{"formula": "near-interface oxygen vacancy in a-HfO₂/a-Al₂O₃", "case": "1.9 Å into the a-Al₂O₃ from interface 1", "xc": "TASK", "remark": "one site in one model; a metastable level in HSE06; a lower structure may be missing; the same calculation in HSE06 missed its lab check", "defect level (+2/+1) above EV of a-HfO₂ [eV]": 3.85}
{"formula": "interstitial-type O defect near the boundary of non-crystalline HfO₂ on non-crystalline SiO₂", "case": "1.3 Å past interface 1 into the amorphous HfO₂, for q = +1 bound to 3 Hf, for q = -2 bound to 1 Hf + 1 Si", "xc": "TASK", "remark": "one site in one model; the glass itself may hold the carrier; includes a wider rearrangement of the stack; the defect moves or rebonds away from this site; not converged with the cell's size; its depth differs with its charge; the same calculation in HSE06 missed its lab check", "defect level (0/-2) above EV of a-HfO₂ [eV]": 0.87}